crystal & system & theory & remark & result \\
\hline
amorphous SiO₂ with 4.1×10¹⁴ OH/cm² & reaction Mo(CO)6 → Mo(CO)5* + CO at a full inhibitor layer of butylphosphonic acid (bound by BuPO3H2 + OH* → PC4H10O3* + H2O; 3.4 per nm²), less one molecule per cell,, 1.45 nm² supercell & r2SCAN+rVV10 & not checked against measurements; from a constrained structure, not a true saddle; one patch of a glass that a learned potential made; the slab has a lower form & apparent activation energy relative to the separated reactants 1.42 eV; reaction barrier from the adsorbed state 2.28 eV; inhibitor-induced shift in transition-state energy (inhibited minus uninhibited surface, each at its best site) 1.05 eV \\
amorphous Al₂O₃ with 7.2×10¹⁴ OH/cm² & reaction O-H* + MoO2Cl2 → O-MoO2Cl* + HCl at a full inhibitor layer of CF3C2H4SH (bound by CF3C2H4SH + OH* → C3H4SF3* + H2O; 2.7 per nm²), 1.11 nm² supercell & optB88-vdW//r2SCAN+rVV10 & not checked against measurements; an unconfirmed saddle; one patch of a glass that a learned potential made; the slab has a lower form & apparent activation energy relative to the separated reactants -0.07 eV; reaction barrier from the adsorbed state 1.36 eV \\
amorphous Si3N4 with 4.3 NH2 and 4.3 NH per nm² & reaction N-H* + Ru(EtCp)2 → N-Ru(EtCp)* + EtCpH (Ru(EtCp)2 = bis(ethylcyclopentadienyl)ruthenium) at a full inhibitor layer of acetic acid (bound by AcOH + NH2* → C2H3O2* + NH3; 4.3 per nm²), 1.16 nm² cell & optB88-vdW//r2SCAN+rVV10 & not checked against measurements; a spectator ligand has slipped on or left its metal; its edge-sharing tetrahedra may be unusually reactive; one patch of a glass that a learned potential made; the slab has a lower form & apparent activation energy relative to the separated reactants 1.84 eV; reaction barrier from the adsorbed state 2.89 eV; inhibitor-induced shift in transition-state energy (inhibited minus uninhibited surface, each at its best site) 0.55 eV \\
clean TiN(100) & reaction [C6H3N3]H* + RuO4 → [C6H3N3]ORuO2(OH)* at a full inhibitor layer of benzotriazole (bound by benzotriazole → C6H4N3* + ½ H2; 5.0 per nm²), less one molecule per cell,, 1.78 nm² supercell & r2SCAN+rVV10 & not checked against measurements & apparent activation energy relative to the separated reactants 0.30 eV; final-state energy with products adsorbed, relative to reactants at infinite separation -1.58 eV \\
bare W(110) & reaction Ru(tmm)(CO)3 → C7H5O3Ru* + H* (by C-H scission; Ru(tmm)(CO)3 = tricarbonyl(trimethylenemethane)ruthenium) at a full inhibitor layer of acetylacetone (enol) (bound by Hacac → C5H7O2* + ½ H2; 2.7 per nm²), 1.48 nm² cell & rev-vdW-DF2//r2SCAN+rVV10 & not checked against measurements; the top may be a constrained point on the way into the layer & apparent activation energy relative to the separated reactants 2.43 eV; inhibitor-induced shift in transition-state energy (inhibited minus uninhibited surface, each at its best site) 7.43 eV \\
bare Ru(0001) & reaction HfCp(NMe2)3 → C11H22HfN3* + H* (by C-H scission; HfCp(NMe2)3 = (cyclopentadienyl)tris(dimethylamido)hafnium) at a full inhibitor layer of methanethiol (bound by MeSH → CH3S* + ½ H2; 6.3 per nm²), 1.57 nm² cell & r2SCAN+rVV10 & not checked against measurements; an unconfirmed saddle; the inhibitors move aside, over an unknown barrier & apparent activation energy relative to the separated reactants 1.01 eV; reaction barrier from the adsorbed state 1.71 eV; inhibitor-induced shift in transition-state energy (inhibited minus uninhibited surface, each at its best site) 4.07 eV \\
amorphous Ta₂O₅ with 4.7×10¹⁴ OH/cm² & reaction [C5H7O2]* + MoCl5 → Cl* + [C5H7O2]MoCl4* at a full inhibitor layer of acetylacetone (enol) (bound by Hacac + OH* → C5H7O2* + H2O; 3.1 per nm²), 1.27 nm² supercell & r2SCAN+rVV10 & not checked against measurements; a higher saddle may lie on the way; an unconfirmed saddle; one patch of a glass that a learned potential made; the slab has a lower form & apparent activation energy relative to the separated reactants 0.37 eV; reaction barrier from the adsorbed state 1.47 eV \\
bare Mo(110) & reaction MoO2Cl2 → MoO2Cl* + Cl* at a full inhibitor layer of pyrrole (bound by pyrrole → C4H4N* + ½ H2; 4.6 per nm²), less one molecule per cell,, 1.54 nm² cell & rev-vdW-DF2//r2SCAN+rVV10 & not checked against measurements; from a constrained structure, not a true saddle; the inhibitors move aside, over an unknown barrier & apparent activation energy relative to the separated reactants -1.89 eV; reaction barrier from the adsorbed state 2.07 eV \\
amorphous HfO₂ with 6.7×10¹⁴ OH/cm² & reaction O-[C3H9Si]* + HfCp(NMe2)3 → O-Hf(C5H5)(NMe2)2* + [C3H9Si]NMe2 (HfCp(NMe2)3 = (cyclopentadienyl)tris(dimethylamido)hafnium) at a full inhibitor layer of (dimethylamino)trimethylsilane (bound by SiMe3(NMe2) + H* → SiC3H9* + C2H7N; 2.5 per nm²), 1.19 nm² supercell & rev-vdW-DF2//r2SCAN+rVV10 & not checked against measurements; a higher saddle may lie on the way; from a constrained structure, not a true saddle; one patch of a glass that a learned potential made; the true top may be higher & apparent activation energy relative to the separated reactants 1.97 eV; reaction barrier from the adsorbed state 2.69 eV \\
hydroxylated (1̄11) surface of monoclinic ZrO₂, with 4.5 bridging OH groups per nm² & reaction O-H* + HfCl4 → O-HfCl3* + HCl at a full inhibitor layer of butanethiol (bound by BuSH + OH* → C4H9S* + H2O; 3.0 per nm²), 1.33 nm² supercell & HSE06-D3(BJ)//r2SCAN+rVV10 & not checked against measurements; from a constrained structure, not a true saddle; the products lie above the transition state & apparent activation energy relative to the separated reactants -1.84 eV; inhibitor-induced shift in transition-state energy (inhibited minus uninhibited surface, each at its best site) 0.97 eV \\
hydrogenated amorphous SiC with 42 atomic percent hydrogen (simulated as Si₄₀C₄₄H₆₀) & reaction Si-CH3 + H2O → Si-OH + CH4 of one molecule with one Si-CH3 bond, at one 1.88 Å bond picked for a low transition state, with the attacked Si bonded to 2 C and 2 Si, and the leaving C to 3 H and 1 Si at angles of 108°, 109° and 114° to the bond & PBE0-D3(BJ) on r2SCAN+rVV10 geometries & barely checked against measurements; the glass is a bond-switching model; probably about 0.2 eV too low, to judge by coupled cluster on molecules & saddle-point energy (isolated molecule + pristine glass taken as zero) 1.71 eV; barrier to reaction from the molecule's energetically most favourable state beside the bond 1.89 eV \\
bare Cu(111) & reaction HfCp2Cl2 → Hf(C5H5)2Cl* + Cl* (HfCp2Cl2 = dichlorobis(cyclopentadienyl)hafnium) at a full inhibitor layer of aniline (bound by aniline → C6H6N* + ½ H2; 5.4 per nm²), less one molecule per cell,, 1.48 nm² cell & rev-vdW-DF2//r2SCAN+rVV10 & not checked against measurements; a surface atom is drawn up, over an unknown barrier; from a constrained structure, not a true saddle & apparent activation energy relative to the separated reactants 2.15 eV; reaction barrier from the adsorbed state 2.74 eV; inhibitor-induced shift in transition-state energy (inhibited minus uninhibited surface, each at its best site) 2.37 eV \\
bare Pt(111) & reaction [C2H5O]* + Ru(tmm)(CO)3 → [C2H5O]Ru(tmm)(CO)2* + CO (Ru(tmm)(CO)3 = tricarbonyl(trimethylenemethane)ruthenium) at a full inhibitor layer of ethanol (bound by EtOH → C2H5O* + ½ H2; 4.2 per nm²), 1.67 nm² cell & optB88-vdW//r2SCAN+rVV10 & not checked against measurements; an unconfirmed saddle; the reference layer relaxed to a lower form & apparent activation energy relative to the separated reactants 1.00 eV; reaction barrier from the adsorbed state 1.58 eV \\
amorphous SiBCN with 8% H (modelled as Si28B24N54C8H10) & reaction B-N + HF → B-F + H-N of one molecule with one B-N bond, at one 1.51 Å bond picked as typical, with the attacked B bonded to 2 N and 1 C, and the leaving N to 1 B and 2 Si at angles of 124° and 140° to the bond & PBE0-D3(BJ) on r2SCAN+rVV10 geometries & barely checked against measurements; the glass is a bond-switching model; this glass's gap and easiest reactions may be those of defects; probably about 0.2 eV too low, to judge by coupled cluster on molecules; the attacked bond doesn't fully break & saddle-point energy (isolated molecule + pristine glass taken as zero) 0.81 eV; barrier to reaction from the molecule's energetically most favourable state beside the bond 0.46 eV \\